Simulation summary

r²SCAN+rVV10 predicts that the 151Eu Mössbauer effect in K2EuCuCl6 (#139) has a δIS (Eu, rel. to EuF3) of -5.5 mm/s.
DFT-r2SCAN predicts that Zr4FeCo3 (I4/mmm) has a density of states at the Fermi level of 0.52 per eV per atom.
r²SCAN+rVV10 gives Y6WBi2 (#189) an elastic constant C11 of 112 GPa, an elastic constant C12 of 41.2 GPa, an elastic constant C13 of 40.1 GPa, an elastic constant C33 of 87.1 GPa and an elastic constant C44 of 47.7 GPa.
r²SCAN+U gives InPuSnCl6 (#102) a magnetization of 0.19 T.